DFT results

HSE06+D3(BJ) gives GaBr<sub>2</sub> (C2/m) a volume of 31.2 Å³/atom.

BEEF-vdW gives ordered Cs<sub>0.25</sub>Rb<sub>0.25</sub>K<sub>0.5</sub>Cl (P2/m) a bulk modulus of 15 GPa.

PBEsol+DMFT gives CuWSe4 (P2/c) a theoretical band gap of 0.00 eV.

PBEsol predicts that Mg<sub>2</sub>AuGa<sub>3</sub> (Pmm2) has a theoretical band gap of 0.00 eV.

LDA gives In3AlNSb3 (Amm2) (+4.5% shear strain between [010] and [001]) a density of states within about 0.2 eV of the Fermi level of 0.261 states/eV per atom, an energy relative to the unstrained cell of 4.070 meV/atom and a shear stress of 1.096 GPa.

TASK predicts that In<sub>3</sub>P<sub>2</sub>As (C222) has a theoretical smallest direct gap of 1.305 eV.

PET-OMat-S (machine-learned potential) predicts that SrSbBiO<sub>6</sub> (P312) (-3% [11-20] uniaxial strain) has an energy relative to the unstrained cell of 5.518 meV/atom and a uniaxial stress, positive in tension of -3.557 GPa.

PBEsol predicts that CaAuB (P-6m2) has a lowest optical phonon at the zone centre (negative if imaginary) of 148.4 cm⁻¹.

PET-MAD-S 1.6 (machine-learned potential) gives RaSnF6 (R-3) a volume of 15.4 Å³/atom.

optB86b-vdW gives Ti3VC2N2 (P4mm) an energy of formation of -1.35 eV/atom.

PBEsol predicts that NaAcPb2Se4 (I4/mmm) (remark: without LO-TO splitting) has a top optical phonon of 151 cm-1.

PET-MAD-S 1.6 (machine-learned potential) gives AgCuIn<sub>2</sub>S<sub>4</sub> (I-4) (under 4 GPa) (remark: without LO-TO splitting) a top optical phonon of 338 cm-1.

PBEsol predicts that ScIn3AlN5 (R3m) (+3% uniaxial strain along [1-100]) (remark: without LO-TO splitting) has a top optical phonon of 717 cm-1.

r²SCAN gives BaRh<sub>2</sub>GaAs (I4mm) a density of states within about 0.2 eV of the Fermi level of 0.265 states/eV per atom.

HISS predicts that CaIn<sub>2</sub>SnO<sub>6</sub> (R3) (under 9 GPa) has a theoretical smallest direct gap of 4.905 eV.

PBEsol gives Li<sub>4</sub>SrAs<sub>2</sub> (R-3m) an elastic constant C13 of 10.85 GPa, an elastic constant C33 of 86.12 GPa, an elastic constant C44 of 26.57 GPa, a Poisson's ratio (Hill average) of 0.167, a longitudinal speed of sound in a polycrystal of 5.026 km/s and a transverse speed of sound in a polycrystal of 3.179 km/s.